When the reaction BH3* → BH2* + H* on Mo(110) precovered with 8.0 O per nm² (1.12 nm² cell) is calculated with RPBE//rev-vdW-DF2 (remark: not checked against measurements; the layer rearranges into a higher form than its reference, and a lower one may exist), the Δ_rE for separately adsorbed species is -0.12 eV.
We ran RPBE//rev-vdW-DF2 on the dissociation of adsorbed CH3CH(CH3)OH into adsorbed CH3C(CH3)OH and H on Ru(0001) (remark: not checked against measurements) and found that its Δ_rE for separately adsorbed species is 0.33 eV.